Computed values

Crystal, Symmetry, Case, Method, Remark, ⁹¹Zr isotropic hyperfine coupling constant [MHz]
HfZrO4, Pc, "La on Hf's site next to a vacancy of O, polar orthorhombic phase, Hf and Zr in alternate (001) planes, charge -2, spin 1/2, on the O site with 2 Hf and 1 Zr at a mean 2.11 Å, about C1 symmetry, nucleus: Zr with 7 O at 2.04 to 2.33 Å, 6.19 Å from the atom with the most spin", PBEsol on HSE06 geometries, "hardly checked against measurements for such a metal; much of the isotropic part may be the PAW potential's error; the isotropic part is numerically unsure by about 3 MHz; the orbital term is left out, and may be large; the isotropic part lacks core polarization", 5.40
m-zirconium oxide, -, "nearest-neighbor Nb_Zr–O_i pair, charge 0, spin 1/2, about C1 symmetry, nucleus: Zr with 7 O at 2.06 to 2.30 Å, 3.13 Å from the atom with the most spin", r2SCAN on HSE06 geometries, this charge is never the stable one; the isotropic part is numerically unsure by about 3 MHz; the isotropic part lacks core polarization; in a test radical the isotropic part was over 25% off the all-electron value, 6.09
monoclinic HfO2, P21/c, "Zr on Hf's site next to interstitial H, charge 0, spin 1/2, about C1 symmetry, nucleus: Zr with 7 O at 2.14 to 2.25 Å and 1 H at 2.34 Å, part of the defect and with the most spin", r2SCAN on HSE06 geometries, "hardly checked against measurements for such a metal; this charge is never the stable one; much of the isotropic part may be the PAW potential's error; the isotropic part is numerically unsure by about 3 MHz; the orbital term is left out, and may be large; the isotropic part lacks core polarization; in a test radical the isotropic part was over 25% off the all-electron value", 69.0